Calculated properties

trimanganese diphosphide (Mn3P2) (space group C2/m, monoclinic); DFT-r2SCAN; mean Bader charge on manganese atoms 0.77 e; mean Bader charge on phosphorus atoms -1.16 e
Sc2Rh3Ga2 (space group C2/m); DFT-r2SCAN; closest Rh–Ga contact distance 2.49 Å; closest Sc–Rh contact distance 2.69 Å
Ba6Po5Se (space group C2/m, monoclinic); r²SCAN+rVV10; cell volume per atom 44 Å³/atom
Cu2F8La (space group C2, monoclinic); DFT-r2SCAN; average volume of lanthanum atoms by Bader partitioning 18.6 Å3; average volume of copper atoms by Bader partitioning 7.7 Å3; average volume of fluorine atoms by Bader partitioning 13.2 Å3